First-principles data

formula & space group & case & functional & electronic density of states near the Fermi level (within about 0.4 eV) [states/eV per atom] & spin polarization near the Fermi level [%] & net spin magnetic moment per cell [μB] & largest local magnetic moment (spin contribution) [μB] \\
\hline
CaCoTeO$_{6}$ & #149 & neutral Li interstitial defect (Li$_{i}$), 27-atom host supercell & optB88-vdW & 0.449 & -58.08 & 2.09 & 0.535 \\